DFT results

We ran r2SCAN+rVV10 on the cubic VN(100)/cubic MgAl$_2$O$_4$(100) interface and found that its shortest interfacial contact distance is 1.91 Å.

When a K$_{0.5}$Ag$_{0.5}$TaO$_3$/AgTaO$_3$ heterostructure, pseudomorphic on K$_{0.5}$Ag$_{0.5}$TaO$_3$(001) is calculated with a dielectric-dependent hybrid + spin-orbit coupling (remark: this method failed a lab check: barrier for electrons), the CBM of the second layer relative to the first layer is 0.0538 eV.

When P-3m1 Sc2C(01-11) on P4/nmm ZrSiS(001) is calculated with r2SCAN+rVV10, the work of separation is 1.39 J/m^2, the shortest interfacial contact distance is 2.47 Å and the interfacial contact potential is -1.64 eV.

When the rhombohedral Ni$_3$C(10$\bar{1}$4)/cubic AlSb(100) interface is calculated with r2SCAN+rVV10, the shortest interfacial contact distance is 2.32 Å and the interface dipole Δ is -0.736 eV.

We ran r2SCAN+rVV10 on the tetragonal LaOBr(001)/cubic PbS(100) interface and found that its work of separation is 0.320 J/m^2, its shortest interfacial contact distance is 3.27 Å and its interface dipole Δ is -0.170 eV.

When Im-3m W(110) on Fm-3m CaO(100), fit 2 is calculated with r2SCAN+rVV10 with HSE06 band edges (remark: this method failed a lab check: a barrier's change between two metals on one substrate), the n-SBH is 1.84 eV and the p-SBH is 3.47 eV.

We ran r2SCAN+rVV10 with HSE06 band edges on cubic KI(100)/tetragonal Ca$_4$As$_2$O(001) and found that its VBM of the film relative to the substrate is -2.43 eV and its CBM of the film relative to the substrate is 0.423 eV.

When the cubic ZnS(110)/tetragonal SrZnF$_4$(001) interface, lattice match 2 is calculated with r2SCAN+rVV10, the work of separation is 0.693 J/m^2, the shortest interfacial contact distance is 2.03 Å and the interface dipole Δ is 0.671 eV.

We ran r2SCAN+rVV10 on monolayer HfSeS stacked on monolayer MoS$_2$ and found that its binding energy per unit area is 15.6 meV/Å^2, its vdW gap width is 3.37 Å and its interface dipole Δ is 0.00660 eV.

When the cubic Al(100)/orthorhombic Ba$_2$PdF$_6$(100) interface is calculated with r2SCAN+rVV10, the shortest interfacial contact distance is 1.79 Å and the interface dipole Δ is -0.830 eV.

We ran r2SCAN+rVV10 with HSE06 band edges on a hexagonal Ti$_5$Si$_3$(10$\bar{1}$0) contact to cubic NbFeSb(110) (remark: this method failed a lab check: a barrier's change between two metals on one substrate) and found that its n-SBH is 0.408 eV and its p-SBH is 0.847 eV.

When the cubic ScAl$_3$(110)/hexagonal LiO(10$\bar{1}$0) interface is calculated with r2SCAN+rVV10 (remark: this method failed a lab check: work of separation), the work of separation is 4.38 J/m^2.

We ran r2SCAN+rVV10 with HSE06 band edges on trigonal Si$_3$N$_4$(10$\bar{1}$0)/cubic SrMnO$_3$(110) and found that its VBM of the film relative to the substrate is 1.05 eV and its CBM of the film relative to the substrate is 5.25 eV.

We ran r2SCAN+rVV10 with HSE06 band edges on Fm-3m Xe(111) on P-3m1 BaMg2Bi2(0001) and found that its VBM of the film relative to the substrate is -4.66 eV and its CBM of the film relative to the substrate is 1.74 eV.

We ran r2SCAN+rVV10 on the rhombohedral CdCl$_2$(0001)/tetragonal AgGaTe$_2$(101) interface and found that its work of separation is 0.152 J/m^2, its shortest interfacial contact distance is 3.49 Å and its interface dipole Δ is -0.0436 eV.

We ran r2SCAN+rVV10 with HSE06 band edges on trigonal MgI$_2$(0001)/tetragonal ZrO$_2$(001), lattice match 3 and found that its VBM of the film relative to the substrate is 1.83 eV and its CBM of the film relative to the substrate is 0.272 eV.